Within r²SCAN, a Zn atom (bonded to 4 O; 3.68 Å from the defect) at an O vacancy holding one H (charge -1; as H on metal; the missing O was bonded to 1 Ga and 3 Zn; nearest metals Ga at 1.6 Å, Zn at 1.7 Å, Zn at 2.1 Å, Zn at 2.2 Å and Zn at 3.0 Å) in amorphous Ga-Zn mixed oxide with a molar Ga-to-Zn ratio of 1:5 (remark: not checked against measurements; a learned potential made the glass; it may ionize in a larger cell; metals trap two of the electrons, and in HSE06 such forms are almost never as stable as charge +1; without the cell's charged background, about 0.2 eV higher per unit of positive charge; with the core hole its sign may differ) is found to have an initial-state Zn 1s core-level binding energy shift relative to the Zn average in the defect-free film of -0.18 eV and a defect-induced initial-state shift in the Zn 1s binding energy of the same atom of -0.07 eV.
A Zn atom (with a share of the trapped electrons; neighbours O at 1.95, 2.00 and 2.13 Å; nearest metal Zn at 2.49 Å; 1.78 Å from the defect) at an O vacancy (charge 0; the missing O was bonded to 1 In, 1 Ga and 2 Zn; nearest metals Zn at 1.8 Å, In at 1.9 Å, Zn at 1.9 Å, Ga at 2.5 Å and Zn at 3.4 Å) in amorphous oxide with a metal composition of In:Ga:Zn = 1:1:2 was studied in r²SCAN (remark: not checked against measurements; a learned potential made the glass; with the core hole its sign may differ), where its initial-state Zn 1s core-level binding energy shift relative to the Zn average in the defect-free film equals 0.95 eV and its defect-induced initial-state shift in the Zn 1s binding energy of the same atom equals 0.87 eV.
Within r²SCAN, a Zn atom (bonded to 5 O; 4.00 Å from the defect) at interstitial H (charge -1; as H on metal; nearest metals Zn at 1.6 Å, Zn at 1.6 Å, Ga at 3.0 Å, Zn at 3.5 Å and Zn at 3.6 Å) in amorphous Ga-Zn mixed oxide with a molar Ga-to-Zn ratio of 1:2 (remark: not checked against measurements; a learned potential made the glass; usually not the lowest form at this charge; includes a lasting rearrangement of the glass; without the cell's charged background, about 0.2 eV higher per unit of positive charge; with the core hole its sign may differ) is found to have an initial-state Zn 1s core-level binding energy shift relative to the Zn average in the defect-free film of -0.41 eV and a defect-induced initial-state shift in the Zn 1s binding energy of the same atom of 0.06 eV.
Within r²SCAN, a Zn atom (bonded to 4 O; 3.74 Å from the defect) at an O vacancy (charge +2; the missing O was bonded to 1 In and 3 Zn; nearest metals Zn at 2.4 Å, Zn at 2.5 Å, Zn at 2.7 Å, Zn at 3.1 Å and In at 3.1 Å) in amorphous In-Zn oxide (In:Zn = 1:5) (remark: not checked against measurements; a learned potential made the glass; includes a lasting rearrangement of the glass; without the cell's charged background, about 0.2 eV higher per unit of positive charge; with the core hole its sign may differ) is found to have an initial-state Zn 1s core-level binding energy shift relative to the Zn average in the defect-free film of 0.29 eV and a defect-induced initial-state shift in the Zn 1s binding energy of the same atom of 0.14 eV.
Within r²SCAN, a Zn atom (bonded to 4 O; 3.90 Å from the defect) at interstitial H (charge -1; as a hydroxyl; nearest metals Ga at 2.4 Å, In at 2.7 Å, Ga at 2.8 Å, Ga at 3.0 Å and Ga at 3.0 Å) in amorphous oxide with a metal composition of In:Ga:Zn = 3:2:1 (remark: not checked against measurements; a learned potential made the glass; metals trap two of the electrons, and in HSE06 such forms are almost never as stable as charge +1; without the cell's charged background, about 0.2 eV higher per unit of positive charge; with the core hole its sign may differ) is found to have an initial-state Zn 1s core-level binding energy shift relative to the Zn average in the defect-free film of 0.18 eV and a defect-induced initial-state shift in the Zn 1s binding energy of the same atom of 0.06 eV.
A Zn atom (bonded to 4 O; 2.64 Å from the defect) at interstitial H (charge -1; as a hydroxyl; nearest metals Zn at 2.4 Å, Ga at 2.4 Å, Zn at 2.5 Å, Zn at 2.6 Å and Ga at 2.6 Å) in amorphous In-Ga-Zn oxide (In:Ga:Zn = 1:3:6) was studied in r²SCAN (remark: not checked against measurements; a learned potential made the glass; metals trap two of the electrons, and in HSE06 such forms are almost never as stable as charge +1; includes a lasting rearrangement of the glass; without the cell's charged background, about 0.2 eV higher per unit of positive charge; with the core hole its sign may differ), where its initial-state Zn 1s core-level binding energy shift relative to the Zn average in the defect-free film equals 0.32 eV and its defect-induced initial-state shift in the Zn 1s binding energy of the same atom equals 0.09 eV.
A Zn atom (bonded to 4 O; 4.00 Å from the defect) at an O vacancy holding one H (charge -1; as H on metal; the missing O was bonded to 2 In and 1 Ga; nearest metals Zn at 1.6 Å, Ga at 1.7 Å, In at 2.3 Å, In at 2.5 Å and In at 3.7 Å) in amorphous oxide with a metal composition of In:Ga:Zn = 1:2:1 was studied in r²SCAN (remark: not checked against measurements; a learned potential made the glass; metals trap two of the electrons, and in HSE06 such forms are almost never as stable as charge +1; without the cell's charged background, about 0.2 eV higher per unit of positive charge; with the core hole its sign may differ), where its initial-state Zn 1s core-level binding energy shift relative to the Zn average in the defect-free film equals -0.03 eV and its defect-induced initial-state shift in the Zn 1s binding energy of the same atom equals -0.26 eV.
Within r²SCAN, a Zn atom (bonded to 5 O; 3.57 Å from the defect) at interstitial H (charge +1; as a hydroxyl; nearest metals Ga at 2.4 Å, Zn at 2.5 Å, In at 2.9 Å, Zn at 3.0 Å and Ga at 3.3 Å) in a-InGaZnO₄ obtained at a quenching rate of 3 K ps⁻¹ (remark: not checked against measurements; a learned potential made the glass; without the cell's charged background, about 0.2 eV higher per unit of positive charge; with the core hole its sign may differ) is found to have an initial-state Zn 1s core-level binding energy shift relative to the Zn average in the defect-free film of -0.11 eV and a defect-induced initial-state shift in the Zn 1s binding energy of the same atom of 0.01 eV.
Within r²SCAN, a Zn atom (bonded to 4 O; 3.22 Å from the defect) at an O vacancy (charge 0; the missing O was bonded to 3 Ga; nearest metals Ga at 1.5 Å, Ga at 1.9 Å, Ga at 2.1 Å, Zn at 3.2 Å and Zn at 3.6 Å) in amorphous Ga-Zn mixed oxide with a molar Ga-to-Zn ratio of 1:1 (remark: not checked against measurements; a learned potential made the glass; includes a lasting rearrangement of the glass; with the core hole its sign may differ) is found to have an initial-state Zn 1s core-level binding energy shift relative to the Zn average in the defect-free film of -0.06 eV and a defect-induced initial-state shift in the Zn 1s binding energy of the same atom of -0.07 eV.
A Zn atom (neighbours O at 1.92, 1.94, 2.01 and 2.05 Å; nearest metal Zn at 2.90 Å) in amorphous oxide with a metal composition of In:Ga:Zn = 1:1:4 (defect-free, quenched sample 5) was studied in r²SCAN (remark: not checked against measurements; a learned potential made the glass), where its initial-state Zn 1s core-level binding energy shift relative to the Zn average in the defect-free film equals -0.13 eV.
A Zn atom (bonded to 4 O; 3.55 Å from the defect) (the higher in shift of 2 such) at interstitial H (charge -1; as H on metal; nearest metals Zn at 1.6 Å, In at 1.9 Å, Zn at 2.7 Å, Zn at 3.0 Å and Zn at 3.1 Å) in amorphous In-Zn mixed oxide with a molar In-to-Zn ratio of 1:3 was studied in r²SCAN (remark: not checked against measurements; a learned potential made the glass; usually not the lowest form at this charge; without the cell's charged background, about 0.2 eV higher per unit of positive charge; with the core hole its sign may differ), where its initial-state Zn 1s core-level binding energy shift relative to the Zn average in the defect-free film equals -0.03 eV and its defect-induced initial-state shift in the Zn 1s binding energy of the same atom equals -0.48 eV.
Within r²SCAN, a Zn atom (bonded to 3 O and 1 H; to 4 O without the defect; 1.84 Å from the defect) at an O vacancy holding two H (charge 0; as two H on metals; the missing O was bonded to 1 In, 1 Ga and 2 Zn; nearest metals Ga at 1.6 Å, Zn at 1.9 Å, In at 2.5 Å, Zn at 2.7 Å and Zn at 3.4 Å) in amorphous oxide with a metal composition of In:Ga:Zn = 4:2:3 (remark: not checked against measurements; a learned potential made the glass; with the core hole its sign may differ) is found to have an initial-state Zn 1s core-level binding energy shift relative to the Zn average in the defect-free film of 0.82 eV and a defect-induced initial-state shift in the Zn 1s binding energy of the same atom of 0.30 eV.
A Zn atom (bonded to 5 O; 3.75 Å from the defect) at an O vacancy holding two H (charge 0; as two H on metals; the missing O was bonded to 2 In, 1 Ga and 1 Zn; nearest metals In at 2.0 Å, In at 2.2 Å, Ga at 2.3 Å, Zn at 2.8 Å and Ga at 3.3 Å) in amorphous oxide with a metal composition of In:Ga:Zn = 3:1:2 was studied in r²SCAN (remark: not checked against measurements; a learned potential made the glass; includes a lasting rearrangement of the glass; with the core hole its sign may differ), where its initial-state Zn 1s core-level binding energy shift relative to the Zn average in the defect-free film equals 0.25 eV and its defect-induced initial-state shift in the Zn 1s binding energy of the same atom equals 0.13 eV.
A Zn atom (bonded to 4 O; 3.01 Å from the defect) at an O vacancy holding one H (charge -1; as H on metal; the missing O was bonded to 1 In, 1 Ga and 1 Zn; nearest metals Zn at 2.2 Å, Ga at 2.2 Å, In at 2.5 Å, Ga at 2.8 Å and Zn at 3.1 Å) in amorphous oxide with a metal composition of In:Ga:Zn = 1:4:1 was studied in r²SCAN (remark: not checked against measurements; a learned potential made the glass; it may ionize in a larger cell; metals trap two of the electrons, and in HSE06 such forms are almost never as stable as charge +1; without the cell's charged background, about 0.2 eV higher per unit of positive charge; with the core hole its sign may differ), where its initial-state Zn 1s core-level binding energy shift relative to the Zn average in the defect-free film equals 0.15 eV and its defect-induced initial-state shift in the Zn 1s binding energy of the same atom equals 0.13 eV.
A Zn atom (bonded to 4 O; 2.72 Å from the defect) at interstitial H (charge -1; as H on metal; nearest metals Zn at 1.6 Å, In at 2.6 Å, Zn at 2.7 Å, Ga at 3.1 Å and Zn at 3.1 Å) in amorphous In-Ga-Zn oxide (In:Ga:Zn = 5:1:6) was studied in r²SCAN (remark: not checked against measurements; a learned potential made the glass; usually not the lowest form at this charge; includes a lasting rearrangement of the glass; without the cell's charged background, about 0.2 eV higher per unit of positive charge; with the core hole its sign may differ), where its initial-state Zn 1s core-level binding energy shift relative to the Zn average in the defect-free film equals -0.03 eV and its defect-induced initial-state shift in the Zn 1s binding energy of the same atom equals 0.03 eV.
Within r²SCAN, a Zn atom (bonded to 5 O; 3.63 Å from the defect) at an O vacancy holding one H (charge +1; as H on metal; the missing O was bonded to 3 Ga; nearest metals Ga at 1.8 Å, Ga at 2.1 Å, Ga at 2.9 Å, Ga at 3.1 Å and Ga at 3.7 Å) in amorphous Ga-Zn mixed oxide with a molar Ga-to-Zn ratio of 5:1 (remark: not checked against measurements; a learned potential made the glass; includes a lasting rearrangement of the glass; without the cell's charged background, about 0.2 eV higher per unit of positive charge; with the core hole its sign may differ) is found to have an initial-state Zn 1s core-level binding energy shift relative to the Zn average in the defect-free film of 0.13 eV and a defect-induced initial-state shift in the Zn 1s binding energy of the same atom of -0.05 eV.
A Zn atom (bonded to 5 O; to 6 O without the defect; 3.83 Å from the defect) at an O vacancy holding one H (charge +1; as H on metal; the missing O was bonded to 2 Ga and 2 Zn; nearest metals Ga at 2.2 Å, Zn at 2.4 Å, Ga at 2.4 Å, Zn at 2.6 Å and Ga at 3.5 Å) in amorphous Ga-Zn mixed oxide with a molar Ga-to-Zn ratio of 2:1 was studied in r²SCAN (remark: not checked against measurements; a learned potential made the glass; without the cell's charged background, about 0.2 eV higher per unit of positive charge; with the core hole its sign may differ), where its initial-state Zn 1s core-level binding energy shift relative to the Zn average in the defect-free film equals 0.16 eV and its defect-induced initial-state shift in the Zn 1s binding energy of the same atom equals 0.14 eV.
Within r²SCAN, a Zn atom (bonded to 4 O; 3.23 Å from the defect) at an O vacancy with one H 2.2 Å away (charge -1; as H on metal; the missing O was bonded to 2 In and 1 Zn; the metals nearest to the vacant site are In at 1.6 Å, In at 1.8 Å, Zn at 2.3 Å, In at 3.2 Å and In at 3.3 Å) in amorphous In-Zn mixed oxide with a molar In-to-Zn ratio of 1:1 (remark: not checked against measurements; a learned potential made the glass; the structure isn't a minimum in HSE06; it may ionize in a larger cell; metals trap two of the electrons, and in HSE06 such forms are almost never as stable as charge +1; without the cell's charged background, about 0.2 eV higher per unit of positive charge; with the core hole its sign may differ) is found to have an initial-state Zn 1s core-level binding energy shift relative to the Zn average in the defect-free film of 0.06 eV and a defect-induced initial-state shift in the Zn 1s binding energy of the same atom of 0.16 eV.